DFT results

TASK on r2SCAN geometries predicts that Ce-doped α-Ga₂O₃ (R-3c) with 6.25% of the Ga sites substituted (2.6×10²¹ cm⁻³) (neutral dopants in a periodic supercell, undoped r2SCAN lattice parameters, without SOC) (remark: not checked against measurements; dopant states pin the Fermi level, so the carrier count is an estimate; the valence band edge is ill-defined) has a mean energy of the lowest majority-spin Ce f level in the conduction band (above the valence band edge) of 5.03 eV, a bottom of the lowest majority-spin Ce f level in the conduction band (above the valence band edge) of 4.93 eV, a top of the lowest majority-spin Ce f level in the conduction band (above the valence band edge) of 5.03 eV, a filling of the lowest majority-spin Ce f level in the conduction band of 94 % and a share on Ce of the lowest majority-spin Ce f level in the conduction band of 97 %.